{"formula": "Co3MnLi4O8", "sg": "R-3m, no. 166", "case": "under biaxial strain of -3% in the (0001) plane, other dimensions fixed", "xc": "PBEsol", "calculated bandgap [eV]": 0.00}